Compound & Case & Method & Remark & Result \\
\hline
reaction Ni(Me-amd)2(g) + 3 Al(CH3)3(g) → NiAl(s) + 2 Al(Me-amd)(CH3)2(g) + 5 CH3(g) & Me-amd: N,N'-dimethylacetamidinate & r2SCAN+rVV10//rev-vdW-DF2 & this method missed its lab check, putting depositions too far uphill & electronic reaction energy 2.67 eV; reaction free energy with each gas at 1 bar (200 °C) 0.50 eV; reaction free energy with each gas at 1 bar (300 °C) 0.13 eV; reaction free energy with each gas at 1 bar (400 °C) -0.25 eV \\
clean m-HfO$_2$(001) & surface Hf atom (bonded to 5 O, and to Cl of the adsorbate; 0.7 Å below the adsorbate-free surface's top heavy atom) beside reacted TaCl5 (split into Cl4Ta (on Hf and O) and Cl (on Hf)), 0.95 nm⁻² coverage & r2SCAN ΔSCF on r2SCAN+rVV10 geometries & its lab check passed, but had no case like this; the surface is metastable, as it has a lower form; its calibration, in a metal, may not carry over; other products may be lower; less sure for a transition metal in a compound & core-level Hf 4f7/2 binding energy (from the vacuum level of the adsorbate-free surface, calibrated to one measured line) 22.31 eV \\
α-Ga$_2$O$_3$ (R-3c) with Ti at 3.12% of the Ga positions and a dopant density of 1.3 × 10²¹ /cm³ & periodic neutral doping, host r2SCAN lattice, site symmetry 1, without spin-orbit coupling & LAK on r2SCAN geometries & not checked against measurements; another form is close in energy, and other methods may prefer it & mean energy of the second-lowest minority-spin Ti d level in the conduction band (above the valence band edge) 6.51 eV; bottom of the second-lowest minority-spin Ti d level in the conduction band (above the valence band edge) 6.44 eV; top of the second-lowest minority-spin Ti d level in the conduction band (above the valence band edge) 6.56 eV; filling of the second-lowest minority-spin Ti d level in the conduction band 0.0 %; share on Ti of the second-lowest minority-spin Ti d level in the conduction band 75 % \\
(110) surface of GaP, otherwise clean & reaction PH3(g) + CH3* → PH2* + CH4(g) (exchange with a surface group; the molecule's H atom bonds to the surface group's C atom, and the rest of the molecule stays on the surface) at a surface Ga atom, one P neighbour carrying H, 1.25 nm² slab cell & rev-vdW-DF2//r2SCAN+rVV10 & not checked against measurements & adsorption energy before reaction (negative if bound) -0.82 eV; reaction energy (from the separated reactants to the separated products) -0.69 eV; reaction energy (from the separated reactants to the adsorbed products, before desorption) -0.89 eV; desorption energy of the gaseous product 0.20 eV \\